Computed values

compound & symmetry & theory & remark & density of states within about 0.4 eV of the Fermi energy [states/eV per atom] & DOS spin polarization near E$_F$ [%] & maximum local spin moment [μB] \\
\hline
Mn3Co3Pt2 & P4mm & DFT-LDA & not the ground state & 1.473 & -13.03 & 3.124 \\